Simulation summary

Calculations on a shorted thin-film capacitor of wurtzite-structured Al0.67Sc0.33N(0001) with Ti-terminated TiN(111) as top and bottom electrodes (monodomain film with 12 cation planes and abrupt contacts, minority cation ordered in zigzag chains, mismatch taken up by straining the rocksalt TiN, contact at the head end of P) with r2SCAN+rVV10 (remark: not checked against measurements; the electrode is strained by up to 5.6%) yield an area-normalised count of contacts from film scandium to electrode titanium of 25.3 per nm², a minimum Sc(film)–Ti(electrode) interatomic distance d_min of 2.77 Å, a mean separation of film Sc and electrode Ti atoms in contact across the interface of 3.68 Å, an area-normalised count of contacts from film aluminum to electrode titanium of 21.7 per nm², a minimum Al(film)–Ti(electrode) interatomic distance d_min of 2.99 Å and a mean separation of film Al and electrode Ti atoms in contact across the interface of 3.01 Å.